{"compound": "zinc gallium selenide (ZnGaSe2)", "space_group": "Pm", "method": "r2SCAN+rVV10", "atomic volume [A^3/atom]": 24.9}